Calculated properties

* cubic Cl3CsPb [Pm-3m, No. 221]: r2SCAN+rVV10 E_f -1.8 eV atom⁻¹
* SbTl [Fm-3m, No. 225]: DFT (r2SCAN) E_f 0.2 eV atom⁻¹
* Cs2PbSe2 [C2/c, No. 15]: DFT (r2SCAN) E_f -1.1 eV atom⁻¹
* Ag2In2La [I4/mmm, No. 139]: DFT (r2SCAN) E_f -0.4 eV atom⁻¹
* Hg3Mg4P2 [P-3m1, No. 164]: DFT-PBEsol E_f -0.2 eV atom⁻¹
* Ge2SbTeZr2 [P21/m, No. 11]: DFT (r2SCAN) E_f -0.8 eV atom⁻¹
* Cl6CsInTi [F-43m, No. 216]: rev-vdW-DF2 E_f -1.7 eV atom⁻¹
* N2ThZn [R-3m, No. 166]: r2SCAN+rVV10 E_f -1.1 eV atom⁻¹